dissociative ionization of gaseous BF(NH₃) into B(NH₃) + F⁺ + 2 e⁻ by electron impact by CCSD(T)//ωB97X-D3(BJ) (remark: not checked against measurements) → thermochemical onset at 0 K 24.62 eV
(437̄3) twin boundary in hexagonal close-packed ruthenium by LAK + Landauer transport (remark: the same calculation in r2SCAN missed its lab check; a lower structure may exist) → specific resistance (resistance × area) 0.654 fΩ m², mean electron reflection probability 50.3 %, area-normalised Landauer conductance, G/A 0.7696 ×10¹⁵ S/m²
GeAsSe [No. 52], Br incorporated on the Se sublattice by r2SCAN+rVV10 with HSE06 band edges (remark: this method missed its lab check) → E(+/-) - E_VBM 1.51 eV, E_CBM - E(+/-) 0.76 eV
the gas-phase reaction BF3 + H2S → BF2(SH) + HF by ωB97M-V//PBE0-D3(BJ) (remark: not checked against measurements) → reaction enthalpy at 298 K 80.4 kJ mol⁻¹, reaction free energy at 298 K and 1 bar 80 kJ mol⁻¹, reaction free energy at 500 K and 1 bar 79 kJ mol⁻¹, reaction free energy at 700 K and 1 bar 78 kJ mol⁻¹